compound; symmetry; theory; result
Ir4RhNb5; P4/mmm; r2SCAN; "Fermi-level DOS projected onto Nb 4d orbitals (per eV per Nb atom) 0.94; Fermi-level DOS projected onto Rh 4d orbitals (per eV per Rh atom) 0.44; Fermi-level DOS projected onto Ir 5d orbitals (per eV per Ir atom) 0.40"
rock-salt scandium monosulphide; -; r2SCAN; "Fermi-level DOS projected onto Sc 3d orbitals (per eV per Sc atom) 0.88; Fermi-level DOS projected onto S 3p orbitals (per eV per S atom) 0.066"
SnGa3Pt2Sr2; Cm; r2SCAN; "Fermi-level DOS projected onto Sr 4d orbitals (per eV per Sr atom) 0.40; Fermi-level DOS projected onto Pt 5d orbitals (per eV per Pt atom) 0.23; Fermi-level DOS projected onto Ga 4s orbitals (per eV per Ga atom) 0.059; Fermi-level DOS projected onto Ga 4p orbitals (per eV per Ga atom) 0.38; Fermi-level DOS projected onto Sn 5s orbitals (per eV per Sn atom) 0.041; Fermi-level DOS projected onto Sn 5p orbitals (per eV per Sn atom) 0.43"
Sc3AsP; Pmmn; r2SCAN; "Fermi-level DOS projected onto Sc 3d orbitals (per eV per Sc atom) 0.79; Fermi-level DOS projected onto As 4s orbitals (per eV per As atom) 0.004; Fermi-level DOS projected onto As 4p orbitals (per eV per As atom) 0.047; Fermi-level DOS projected onto P 3p orbitals (per eV per P atom) 0.049"
InZnZrSc; Pmmm; r2SCAN; "Fermi-level DOS projected onto Sc 3d orbitals (per eV per Sc atom) 0.67; Fermi-level DOS projected onto Zr 4d orbitals (per eV per Zr atom) 0.62; Fermi-level DOS projected onto Zn 3d orbitals (per eV per Zn atom) 0.009; Fermi-level DOS projected onto In 5s orbitals (per eV per In atom) 0.004; Fermi-level DOS projected onto In 5p orbitals (per eV per In atom) 0.22"
Y3Rh4Sn4; Immm; r2SCAN; "Fermi-level DOS projected onto Y 4d orbitals (per eV per Y atom) 0.58; Fermi-level DOS projected onto Rh 4d orbitals (per eV per Rh atom) 0.48; Fermi-level DOS projected onto Sn 5s orbitals (per eV per Sn atom) 0.025; Fermi-level DOS projected onto Sn 5p orbitals (per eV per Sn atom) 0.39"
Ga2Au2ZrSc; P-6m2; r2SCAN; "Fermi-level DOS projected onto Sc 3d orbitals (per eV per Sc atom) 1.17; Fermi-level DOS projected onto Zr 4d orbitals (per eV per Zr atom) 1.29; Fermi-level DOS projected onto Au 5d orbitals (per eV per Au atom) 0.096; Fermi-level DOS projected onto Ga 4s orbitals (per eV per Ga atom) 0.036; Fermi-level DOS projected onto Ga 4p orbitals (per eV per Ga atom) 0.28"
SnGaIrCa; C2/m; r2SCAN; "Fermi-level DOS projected onto Ca 3d orbitals (per eV per Ca atom) 0.29; Fermi-level DOS projected onto Ir 5d orbitals (per eV per Ir atom) 0.46; Fermi-level DOS projected onto Ga 4s orbitals (per eV per Ga atom) 0.028; Fermi-level DOS projected onto Ga 4p orbitals (per eV per Ga atom) 0.36; Fermi-level DOS projected onto Sn 5s orbitals (per eV per Sn atom) 0.042; Fermi-level DOS projected onto Sn 5p orbitals (per eV per Sn atom) 0.35"
Fe8Zr3Y; R3m; r2SCAN; "Fermi-level DOS projected onto Y 4d orbitals (per eV per Y atom) 0.29; Fermi-level DOS projected onto Zr 4d orbitals (per eV per Zr atom) 0.48; Fermi-level DOS projected onto Fe 3d orbitals (per eV per Fe atom) 0.39"
Fe5Nb2SiB2; P4/mbm; r2SCAN; "Fermi-level DOS projected onto Nb 4d orbitals (per eV per Nb atom) 0.27; Fermi-level DOS projected onto Fe 3d orbitals (per eV per Fe atom) 0.42; Fermi-level DOS projected onto Si 3p orbitals (per eV per Si atom) 0.045; Fermi-level DOS projected onto B 2p orbitals (per eV per B atom) 0.059"
GaPd9Nb2; P4/mmm; r2SCAN; "Fermi-level DOS projected onto Nb 4d orbitals (per eV per Nb atom) 2.41; Fermi-level DOS projected onto Pd 4d orbitals (per eV per Pd atom) 0.30; Fermi-level DOS projected onto Ga 4s orbitals (per eV per Ga atom) 0.026; Fermi-level DOS projected onto Ga 4p orbitals (per eV per Ga atom) 0.76"
Au2Pt; I4/mmm; r2SCAN; "Fermi-level DOS projected onto Pt 5d orbitals (per eV per Pt atom) 0.54; Fermi-level DOS projected onto Au 5d orbitals (per eV per Au atom) 0.13"
Al9Sr5; R-3m; r2SCAN; "Fermi-level DOS projected onto Sr 4d orbitals (per eV per Sr atom) 0.42; Fermi-level DOS projected onto Al 3p orbitals (per eV per Al atom) 0.33"
AlGaNb2; P2_1/m; r2SCAN; "Fermi-level DOS projected onto Nb 4d orbitals (per eV per Nb atom) 0.45; Fermi-level DOS projected onto Ga 4s orbitals (per eV per Ga atom) 0.004; Fermi-level DOS projected onto Ga 4p orbitals (per eV per Ga atom) 0.040; Fermi-level DOS projected onto Al 3p orbitals (per eV per Al atom) 0.039"
SnIn2Au4Sb; Fmmm; r2SCAN; Fermi-level DOS projected onto Sb 5p orbitals (per eV per Sb atom) 0.60
Co7Y3Si2; R-3m; r2SCAN; "Fermi-level DOS projected onto Y 4d orbitals (per eV per Y atom) 0.41; Fermi-level DOS projected onto Co 3d orbitals (per eV per Co atom) 0.65; Fermi-level DOS projected onto Si 3p orbitals (per eV per Si atom) 0.27"
Sn3V4Nb2C3; C2/c; r2SCAN; "Fermi-level DOS projected onto Nb 4d orbitals (per eV per Nb atom) 0.57; Fermi-level DOS projected onto V 3d orbitals (per eV per V atom) 1.01; Fermi-level DOS projected onto Sn 5s orbitals (per eV per Sn atom) 0.032; Fermi-level DOS projected onto Sn 5p orbitals (per eV per Sn atom) 0.18; Fermi-level DOS projected onto C 2p orbitals (per eV per C atom) 0.074"
LaCo2Ga2B; P4/mmm; r2SCAN; "Fermi-level DOS projected onto La 5d orbitals (per eV per La atom) 0.64; Fermi-level DOS projected onto La 4f orbitals (per eV per La atom) 0.046; Fermi-level DOS projected onto Co 3d orbitals (per eV per Co atom) 0.43; Fermi-level DOS projected onto Ga 4s orbitals (per eV per Ga atom) 0.020; Fermi-level DOS projected onto Ga 4p orbitals (per eV per Ga atom) 0.25; Fermi-level DOS projected onto B 2p orbitals (per eV per B atom) 0.11"
SnTaZr; I4/mmm; r2SCAN; "Fermi-level DOS projected onto Zr 4d orbitals (per eV per Zr atom) 0.62; Fermi-level DOS projected onto Ta 5d orbitals (per eV per Ta atom) 0.55; Fermi-level DOS projected onto Sn 5s orbitals (per eV per Sn atom) 0.003; Fermi-level DOS projected onto Sn 5p orbitals (per eV per Sn atom) 0.11"
MgAu3Ga; Pmmn; r2SCAN; "Fermi-level DOS projected onto Au 5d orbitals (per eV per Au atom) 0.087; Fermi-level DOS projected onto Ga 4s orbitals (per eV per Ga atom) 0.12; Fermi-level DOS projected onto Ga 4p orbitals (per eV per Ga atom) 0.54"
Al7Au3Sc; R-3c; r2SCAN; "Fermi-level DOS projected onto Sc 3d orbitals (per eV per Sc atom) 0.36; Fermi-level DOS projected onto Au 5d orbitals (per eV per Au atom) 0.034; Fermi-level DOS projected onto Al 3p orbitals (per eV per Al atom) 0.16"
antiperovskite AlTb3C; -; r2SCAN; "Fermi-level DOS projected onto Tb 5d orbitals (per eV per Tb atom) 0.15; Fermi-level DOS projected onto Al 3p orbitals (per eV per Al atom) 0.13; Fermi-level DOS projected onto C 2p orbitals (per eV per C atom) 0.12"
Hf7As4; C2/m; r2SCAN; "Fermi-level DOS projected onto Hf 5d orbitals (per eV per Hf atom) 0.61; Fermi-level DOS projected onto As 4s orbitals (per eV per As atom) 0.008; Fermi-level DOS projected onto As 4p orbitals (per eV per As atom) 0.065"
Pt3CaB; P-6m2; r2SCAN; "Fermi-level DOS projected onto Ca 3d orbitals (per eV per Ca atom) 0.10; Fermi-level DOS projected onto Pt 5d orbitals (per eV per Pt atom) 0.078; Fermi-level DOS projected onto B 2p orbitals (per eV per B atom) 0.078"